DFT results

- Cu2AuSbSe4 in I-42m: HISS highest zone-center phonon frequency of the computed cell 253.4 cm⁻¹
- NiK2Sr2O2Te2 in I4/mmm: MACE-MPA-0 (machine-learned potential) (remark: not the ground state) C44 11.51 GPa, Poisson's ratio νH in the Hill approximation 0.314, longitudinal acoustic velocity (polycrystalline average) 3.381 km/s, polycrystalline shear wave velocity 1.760 km/s, Debye temperature derived from elastic moduli 198.9 K
- HgMg3O4 in Cmmm: DFT (r2SCAN) D_calc 6.525 g/cm³, mean nearest-neighbor separation 2.138 angstrom, lattice constant a 6.297 angstrom, b 8.806 angstrom, unit-cell edge length c 3.098 angstrom, average of the 6 shortest interatomic distances from the Hg site 2.347 angstrom
- Au2SnSb2 in R-3m: rSCAN electronic density of states near the Fermi level (within about 0.2 eV) 0.451 states/eV per atom
- AlIn3P2Sb2 in Pmm2: SCAN0 calculated energy gap 1.56 eV
- BiMg2SrSb in Cmcm: SCAN+rVV10 (remark: doubtful: the cell and its end members may not have kept one structure) mixing energy relative to SrMg2Bi2 and SrMg2Sb2 in the I4/mmm structure 3.087 meV per atom
- ZrBa2GeO6 in Fm-3m: DFT (PBEsol) (remark: without LO-TO splitting) highest phonon wavenumber at q = 0 (without LO–TO splitting) 748 cm⁻¹
- Sr3SbBr3 in Pm-3m: DFT (PBEsol) formation energy -1.86 eV/atom
- IrTi5 in Cmmm: DFT (PBEsol) lowest zone-center optical phonon frequency (negative if imaginary) 99.56 cm⁻¹
- Ga5FeLa in P4/mmm, keeping the ScFeGa5 lattice: DFT (PBEsol) lowest zone-center optical phonon frequency (negative if imaginary) 84.64 cm⁻¹
- Zn4S3Se in P-4m2: r2SCAN+D3(BJ) lowest zone-center optical phonon frequency (negative if imaginary) 67.67 cm⁻¹, average high-frequency dielectric constant 5.668, polarization-averaged long-wavelength refractive index 2.381, refractive index difference ne − no -0.004
- AlGa2Zr6 in P-62m: PET-OMAD-S (machine-learned potential) lowest zone-center optical phonon frequency (negative if imaginary) 71.76 cm⁻¹
- Nb3Au2 in I4/mmm, +1.5% uniaxial strain along [100]: BLYP electronic density of states near the Fermi level (within about 0.2 eV) 0.749 states/eV per atom, strain-induced change in total energy 1.559 meV per atom, uniaxial tensile stress (negative in compression) 1.776 GPa
- AlNi4Y in Cmmm: DFT (r2SCAN) formation energy -0.50 eV/atom
- BiYO2I2 in P4mm, (001)-plane biaxial strain: +1%: DFT-LDA calculated smallest valence-to-conduction band gap at the same k-point 2.090 eV
- Mo2SiGe in P2/m: hybrid DFT (HSE06) calculated energy gap 0.00 eV
- Rh2Re in Immm: r2SCAN+SOC formation energy -0.12 eV/atom
- La2Rh3Ge in R-3m, -3% biaxial strain in the (0001) plane: DFT (r2SCAN) (remark: without LO-TO splitting) highest phonon wavenumber at q = 0 (without LO–TO splitting) 261 cm⁻¹
- Zr6InSi in Pm-3: rSCAN electronic density of states near the Fermi level (within about 0.2 eV) 1.254 states/eV per atom
- Cd2YSbO6 in R3, keeping the YCd2AsO6 lattice: hybrid DFT (HSE06) calculated energy gap 4.01 eV
- Ir7Fe in Fm-3m: DFT (r2SCAN) (remark: not the ground state) total magnetic moment per atom 0.56 Bohr magnetons per atom
- AlSbSiS in P3m1: GAM (remark: doubtful) average high-frequency dielectric constant 8.000, polarization-averaged long-wavelength refractive index 2.828
- TaHf3N in Pm-3m: DFT (r2SCAN) electronic density of states near the Fermi level (within about 0.2 eV) 0.505 states/eV per atom, modulus of rigidity (Hill average) 105.8 GPa, polycrystalline Young's modulus (Hill) 265.4 GPa, C11 292.7 GPa, C12 124.0 GPa, C44 123.1 GPa
- Ba2CdO3 in C2/c: DFT (r2SCAN) effective mass of electrons 0.43 m_0
- RuCrZrTa in P4mm: PBEsol+DMFT maximum PM-phase persistent d-shell moment 0.541 μ_B, max. instantaneous d moment 2.001 μ_B, m*/m_band 1.370
- Co5Nb in F-43m, under an applied pressure of 6 GPa: DFT (r2SCAN) electronic density of states near the Fermi level (within about 0.2 eV) 1.144 states/eV per atom, spin polarisation in the vicinity of the Fermi level -59.74 %, largest local magnetic moment (spin contribution) 1.748 μ_B
- Zn3CdMgSe5 in R3m: PET-OMat-S+D3(BJ) (machine-learned potential) (remark: without LO-TO splitting) highest phonon wavenumber at q = 0 (without LO–TO splitting) 325 cm⁻¹
- Al5GaP5As in Cm: hybrid DFT (HSE06) calculated energy gap 2.17 eV
- TlRbCs2Cl4 in I4/mmm, -1% [001] uniaxial strain: DFT (r2SCAN) calculated smallest valence-to-conduction band gap at the same k-point 4.403 eV
- Bi3SbS3Te3 in Pm, -0.8% uniaxial strain along [010]: r2SCAN+D3(BJ) distance from antimony to the furthest atom in its first coordination sphere 2.971 angstrom, average strain perpendicular to the loading direction 0.251 %
- Au2MgCa in P4/mmm: MGGAC electronic density of states near the Fermi level (within about 0.2 eV) 0.379 states/eV per atom, average electron speed at the Fermi level 8.603 10⁵ m/s
- MgGaTlSe2Te2 in C2: DFT (r2SCAN) D_calc 5.438 g/cm³, mean nearest-neighbor separation 2.559 angstrom, lattice constant a 8.415 angstrom, b 12.01 angstrom, unit-cell edge length c 5.939 angstrom, interaxial angle β in the conventional cell 133.6 degrees